[r2SCAN] hexagonal tantalum disilicide (space group P6222, #180), Ta self-interstitial (remark: not checked against measurements; a lower path may exist): migration volume (along c) = 1.3 Å³, Vineyard attempt frequency (along c) = 67 THz, magnitude of the saddle's imaginary frequency (along c) = 1.2 THz